Computed values

Q: What does optPBE-vdW give for a neutral Ba interstitial (Ba$_{i}$) in BaZn$_2$Bi$_2$ [I4/mmm] (25-site supercell)?
A: The electronic density of states near the Fermi level (within about 0.4 eV) is 0.359 states/eV per atom.

Task: estimate the r2SCAN meta-GGA result for a Hf dopant on a Ta site (HfTa) in TaCu$_2$ [P6/mmm] (sublattice concentration 1/12).
Answer: electronic density of states near the Fermi level (within about 0.4 eV) 0.297 states/eV per atom

Q: What does HSE06+D3(BJ) give for 1T-VS$_2$ [P$\bar{3}$m1]?
A: The electronic density of states near the Fermi level (within about 0.4 eV) is 0.095 states/eV per atom, the spin polarisation of the electronic states near the Fermi level is 64.32 % and the highest spin moment of any atom is 1.193 Bohr magnetons.

Task: estimate the HSE06 hybrid DFT result for a neutral Ca vacancy in Ca2CoIn8 [P4/mmm] (33-atom cell).
Answer: electronic density of states near the Fermi level (within about 0.4 eV) 0.368 states/eV per atom

Q: What does r²SCAN+SOC give for a Ge dopant on an Al site (GeAl) (3-fold site) in Ba$_3$Al$_5$ [P6$_3$/mmc] (sublattice concentration 1/20)?
A: The electronic density of states near the Fermi level (within about 0.4 eV) is 0.404 states/eV per atom.

Task: estimate the DFT (PBEsol) result for a Ru dopant on an Ir site (RuIr) (site 2 of 2) in Zr$_4$MoIr$_3$ [I4/mmm] (sublattice concentration 1/12).
Answer: electronic density of states near the Fermi level (within about 0.4 eV) 0.476 states/eV per atom

Q: What does DFT (PBEsol) give for a Ga dopant on a Co site (GaCo) in TaCo$_2$Al [Fm$\bar{3}$m] (sublattice concentration 1/16)?
A: The electronic density of states near the Fermi level (within about 0.4 eV) is 0.575 states/eV per atom, the spin polarisation of the electronic states near the Fermi level is -21.13 %, the net μ$_{spin}$ per cell is 14.76 Bohr magnetons and the highest spin moment of any atom is 1.042 Bohr magnetons.

Task: estimate the r²SCAN+rVV10 result for L12 Ni3Fe [Pm-3m].
Answer: electronic density of states near the Fermi level (within about 0.4 eV) 0.595 states/eV per atom, spin polarisation of the electronic states near the Fermi level -60.15 % and highest spin moment of any atom 3.199 Bohr magnetons
Experiment gives it an ordered moment of 3 μB (for Fe, ordered alloy, approximate value, neutron scattering).

Task: estimate the r2SCAN meta-GGA result for a Li dopant on a Mg site (LiMg) in MgPtGa$_3$ [I4mm] (x_Li = 20%).
Answer: electronic density of states near the Fermi level (within about 0.4 eV) 0.352 states/eV per atom

Task: estimate the WC result for a neutral La interstitial (La$_{i}$) in La$_6$Ge$_2$Te$_3$S [P$\bar{1}$] (36-site supercell).
Answer: electronic density of states near the Fermi level (within about 0.4 eV) 0.470 states/eV per atom

Q: What does DFT (PBEsol) give for Mg3Y2 [P4/mmm]?
A: The electronic density of states near the Fermi level (within about 0.4 eV) is 0.842 states/eV per atom.

Q: What does r2SCAN meta-GGA give for a neutral Cu monovacancy (VCu) (site 2 of 3) in Cu$_3$Si [C2/m] (32-site supercell)?
A: The electronic density of states near the Fermi level (within about 0.4 eV) is 0.298 states/eV per atom.